Simulation summary

According to r2SCAN meta-GGA, Ag solute at the (11-22)[1-100] symmetrical tilt grain boundary in hcp Ru (solute concentration at the boundary of 1 atom/0.95 nm²) (remark: only its sign was checked against measurements; the host has moments that may be an artifact) has a Rice-Wang change in work of separation per solute atom, solute at its most stable site on either fracture surface (negative if embrittling) of -1.91 eV and a ΔW_sep per unit area with the solute on its preferred fracture surface, at the most stable site of -0.32 J/m². At the r2SCAN+rVV10 level, the reaction In-O + HBr → In-Br + H-O of one molecule with one In-O bond in amorphous InGaZnO4 (at one 2.08 Å bond picked as typical, with the attacked In bonded to 6 O, and the leaving O to 2 Ga and 2 In at angles of 104°, 122° and 131° to the bond) (remark: a learned potential made the glass; other bonds change too; the molecule falls apart with no barrier; the attacked bond doesn't fully break) shows a reaction-energy zero-point correction ΔZPE (free gas and pristine glass as reference) of 0.17 eV. According to harmonic transition-state theory on RPBE//rev-vdW-DF2, the reaction Hf(NH3)Cl3* → Hf(HCl)(NH2)Cl2* on Hf/N-terminated HfN(100) has a log10 k_fwd (s⁻¹) at 200 °C of -3.4, a log10 k_fwd (s⁻¹) at 300 °C of -0.6, a log10 k_fwd (s⁻¹) at 400 °C of 1.4 and a 300 °C reverse rate constant, log10(k/s⁻¹) of 11.9. At the HSE06-D3(BJ)//r2SCAN+rVV10 level, the etch step *OH + *OH → *O + H2O(g) (H2O forming from OH and a neighbouring OH; once the site has reacted with 2 HF) on clean (-111) facet of m-HfO₂ (1.31 nm² surface cell) (remark: not checked against measurements; the initial surface may have a lower form; the reference surface relaxed to a lower form) shows a reaction energy to the adsorbed products, before desorption of 1.24 eV.